TiCoAl (space group Cmcm) was studied in mBEEF, where its computed band gap equals 0.00 eV. Within r2SCAN, HfNi2Si2 (space group I4/mmm) is found to have a computed band gap of 0.00 eV. Within r2SCAN, In3Al2GaN5As (space group Cm) is found to have a computed band gap of 0.00 eV. Within vdW-DF2, the KLi2F3(100) surface (space group I4/mmm, tetragonal) (5.6 Å thin film) is found to have a computed band gap of 5.08 eV. Rb2Na2MgCd3Bi4 (space group Fmm2, orthorhombic) was studied in HSE06 (remark: doubtful: the gap is so narrow that the bands may be crossed or inverted), where its computed band gap equals 0.13 eV. Cd2HgMgTe4 (space group P1) was studied in r2SCAN, where its computed band gap equals 0.95 eV. the Sr2NbN3(001) surface (space group C2/c, monoclinic) (12.5 Å thin film) was studied in sX-LDA, where its computed band gap equals 2.40 eV. Within r2SCAN, the (010) surface of Pb4SnSe2Te3 (space group C2/m) (6.7 Å film) is found to have a computed band gap of 0.00 eV. Within r2SCAN, Zr4AuGe (space group P4/mcc, tetragonal) is found to have a computed band gap of 0.00 eV. Within HISS, BaCuBi (space group I41md) (remark: doubtful) is found to have a computed band gap of 0.47 eV. The (110) surface of VNbO4 (space group C2/m) (7.3 Å film) was studied in HSE06, where its computed band gap equals 2.73 eV. The (110) surface of Mg3VRh4 (space group P4/mmm) (10.8 Å film) was studied in HSE06, where its computed band gap equals 0.00 eV. the HfNbN2(010) surface (space group Pbcm, orthorhombic) (10.5 Å thin film) was studied in r2SCAN+SOC, where its computed band gap equals 0.00 eV. The (110) surface of VGeO4 (space group I41md) (6.6 Å film) was studied in r2SCAN, where its computed band gap equals 0.48 eV. the Ta2Mo2CN(10-10) surface (space group P-3m1, trigonal) (13.4 Å thin film) was studied in r2SCAN, where its computed band gap equals 0.00 eV. Within HSE06, the Nb2WCrC2(110) surface (space group P4mm, tetragonal) (8.9 Å thin film) is found to have a computed band gap of 0.00 eV. The (100) surface of CoPtCu2 (space group I4/mmm) (5.5 Å film) was studied in r2SCAN, where its computed band gap equals 0.00 eV. Within HSEsol, Sr2Pd2Au2As2BiSb (space group Imma, orthorhombic) is found to have a computed band gap of 0.00 eV. A (010) surface slab of Nb3WMo2 (~8 Å slab cut parallel to the {100} planes of the tetragonal parent structure) was studied in HSE06, where its computed band gap equals 0.00 eV. An ultrathin sheet of HfSTe (space group P2/m, monoclinic) (thickness of 2 layers) was studied in r2SCAN+D3(BJ), where its computed band gap equals 0.00 eV. the LaPdGaAl(11-20) surface (space group R3m, rhombohedral) (4.2 Å thin film) was studied in r2SCAN, where its computed band gap equals 0.00 eV. Within r2SCAN, UBi2O6 (space group P-3m1, trigonal) is found to have a computed band gap of 1.89 eV. A (100) surface slab of Ca6GaAl (approximately 13 Å in thickness, {110}-oriented in the parent tetragonal frame, indium in place of the outermost aluminum) was studied in HSE06, where its computed band gap equals 0.00 eV. Within HSEsol, Mg4SeTe3 (space group R3m, rhombohedral) is found to have a computed band gap of 2.71 eV.